Computed values

NdGa3 in Pm-3m
functional: DFT-PBEsol
DOS within ~0.4 eV of E_F: 1.618 states/eV per atom
maximum site-projected spin moment: 3.004 μ_B

Pu2C3-type Y2C3
functional: LAK
DOS within ~0.4 eV of E_F: 0.317 states/eV per atom

monoclinic Co3NiSi8 in No. 12, -1% (001) biaxial strain
functional: DFT-PBE
DOS within ~0.4 eV of E_F: 0.278 states/eV per atom
energy relative to the unstrained structure: 2.033 meV per atom
mean biaxial stress (tension positive): -2.443 GPa

MoReS2Te2 in Imm2, -1% biaxial strain in the (010) plane
functional: DFT-r2SCAN
DOS within ~0.4 eV of E_F: 0.363 states/eV per atom
energy relative to the unstrained structure: 1.889 meV per atom
mean biaxial stress (tension positive): -1.382 GPa